First-principles data

PBEsol run on Br6 Na2 Re1, nanosheet finished: formation energy from the elements = -1.0 eV atom⁻¹
PBE run on LuYAl2O6 (Imm2), neutral Lu vacancy, 40-atom cell, from the pure elements (remark: doubtful) finished: formation energy E_f = 11.9 eV
PBEsol run on Si2GeN4 (Imma) finished: ρ_calc = 4.922 g cm⁻³, mean nearest-neighbour (NN) spacing = 1.831 Å, lattice parameter a = 5.598 Å, b lattice parameter = 5.617 Å, lattice constant c = 7.932 Å, average distance d_avg from Ge to the 4 nearest atoms = 1.963 Å
PBEsol run on In1 O3 Sc1 (R3c), (11-20) slab, 5.4 Å thick film finished: conduction band minimum below the vacuum level = 4.5 eV
r2SCAN run on ZnCd2Se2Te (P3m1), Bi substituting for Se (next to 4 Cd), 12.5% Bi finished: lattice parameter a = 4.343 Å, lattice constant c = 10.81 Å, average of the 4 shortest interatomic distances from the doping site = 2.839 Å, atomic volume change ΔΩ/Ω_0 = 2.248 %
r2SCAN run on La1 Li1 O4 V1 (P4/nmm) (remark: doubtful) finished: DOS within ~0.4 eV of E_F = 0.270 states/eV per atom, spin polarisation in the vicinity of the Fermi level = 99.74 %
PBEsol+D3(BJ) run on Ge1 Na4 O5 S1 Si1 (Cm) (remark: doubtful) finished: harmonic mean of the directional hole effective masses = 3.972 m₀
HSE06@PBE run on ordered In0.5Ga0.5P0.5As0.5 (Cm), (010) slab, 6.2 Å thick film finished: conduction band minimum below the vacuum level = 4.1 eV
LDA run on Cd1 Pb1 Se1 Te1 (R3m), (11-20) slab, 8.7 Å thick film (remark: doubtful: it includes the strain energy of another functional's geometry) finished: surface energy per unit area = 0.4 J/m²
r²SCAN+D3(BJ) run on ordered InTe0.5Se0.5 (Cm), nanosheet, 2L finished: ionisation energy = 5.5 eV
PBEsol run on PdSeS (Pca21) finished: formation energy from the elements = -0.3 eV atom⁻¹
PBE+rVV10L run on Ga1 Ta1 Te4 (P2/m), nanosheet, number of layers: 1 (remark: doubtful: it includes the strain energy of another functional's geometry) finished: formation energy from the elements = -0.1 eV atom⁻¹
PBE run on O4 Si1 Ti1 (Pmn21) (remark: doubtful: it includes the strain energy of another functional's geometry) finished: formation energy from the elements = -2.7 eV atom⁻¹
PBE run on Hf1 N1 Ti1 (Cmmm), (100) slab, 3.5 Å thick film finished: DOS within ~0.2 eV of E_F = 0.743 states/eV per atom
PBE run on MnP-type NiGe, (100) slab, 5.3 Å thick film (remark: doubtful: it includes the strain energy of another functional's geometry) finished: surface energy per unit area = 1.5 J/m²
LDA run on Ge1 Se6 Sn2 (C2/m), nanosheet, 2L finished: ionisation energy = 5.8 eV